compound  space group  theory  result
weberite-type CrNiNa2F7  -  r2SCAN+U  m_e* along b 5.5 m₀; electron effective mass along a 7.7 m₀; conduction-band effective mass along c 10 m₀
ScCaRbF6  Imma  HSE06  computed E_gap 8.1 eV
AlAu3Pd  C2/m  r²SCAN  elastic tensor component C44 25.0 GPa; elastic tensor component C55 41.5 GPa; elastic tensor component C66 42.6 GPa; elastic tensor component C15 8.6 GPa; elastic tensor component C25 -6.0 GPa; elastic tensor component C35 8.7 GPa
MgK3Br6  Cmc2_1  r2SCAN+rVV10  V_zz at the Mg nucleus 0.28 ×10²¹ V/m²; (V_xx − V_yy)/V_zz at the Mg site 0.22; magnitude of e²qQ/h at the Mg site 1.36 MHz; highest pure quadrupole resonance frequency of magnesium 0.405 MHz
ScRu4Ge3  I4/mmm  r²SCAN  elastic tensor component C11 341 GPa; elastic tensor component C12 191 GPa; elastic tensor component C13 128 GPa; elastic tensor component C33 379 GPa; elastic tensor component C44 68.6 GPa; elastic tensor component C66 137 GPa
half-Heusler MgLiAs  -  r²SCAN  average Bader volume per Li atom 3.7 Å^3; average Bader volume per Mg atom 7.0 Å^3; average Bader volume per As atom 47.8 Å^3
OsFeRaO6  P312  r2SCAN+U  volume per atom 15 Å³ per atom
SnFr2At2Cl2  I4/mmm  r2SCAN+rVV10  energy above the hull (EAH) 0.0 meV atom⁻¹; density 5.73 g/cc; heat of formation with spin-orbit effects included -1.414 eV atom⁻¹
Sc2Sr3Si3O12  Ia-3d  r²SCAN  ⟨q_Bader⟩(Sr) 1.62 e; ⟨q_Bader⟩(Sc) 2.15 e; ⟨q_Bader⟩(Si) 3.30 e; ⟨q_Bader⟩(O) -1.59 e
TlSn2VBr8  P-1  r2SCAN+U+rVV10 shifted to the HSE06 gap  refractive index for 589 nm light polarised at an angle of 39° to the a-axis 2.24; refractive index at 21° from [001] at a wavelength of 589 nm 2.37; RI at 589 nm (vibration direction 30° from b) 2.46
Pt12Rh3Mn  P4/mmm  r²SCAN  Mn atomic magnetic moment μ(Mn) 4.11 Bohr magnetons
Y2AsS  R-3m  r²SCAN  reflectance dip wavelength 670 nm; reflectance R(λ_dip) 3 %